DFT results

| compound | case | method | remark | C 1s core-level shift with respect to C bound to H, O and 2 C in gas-phase dimethylaluminum isopropoxide [eV] | initial-state part of the C 1s shift (relative to C bonded to H, O and 2 C in gaseous AlMe2(OiPr)) [eV] | final-state (screening) part of the C 1s shift (relative to C bonded to H, O and 2 C in gaseous AlMe2(OiPr)) [eV] |
|---|---|---|---|---|---|---|
| OH-terminated amorphous SiO2 (4.1 OH nm⁻²) | C atom (bonded to H, O and 2 C) of intact adsorbed AlMe2(OiPr), coverage 0.69 per nm² | r2SCAN ΔSCF on r2SCAN+rVV10 geometries | not checked against measurements; one small patch, and a learned potential made the glass; the surface is metastable, as it has a lower form; at best metastable, as a reacted form is lower | 0.84 | 1.53 | -0.69 |